Formula, Space group, Theory, Result
intermetallic NbCuGa (0 1 1), Amm2, r²SCAN, γ_surf 2.08 J/m^2
RuSb3O7, C2, r²SCAN+rVV10, ΔHf -1.26 eV/atom